Simulation summary

Calculations on a Si substitutional on Mg in ZnMgO2 (Pmc21) (alloy with ordered site occupancies) with r²SCAN yield a Bader charge of the Si atom in charge state +2 of 3.30 e.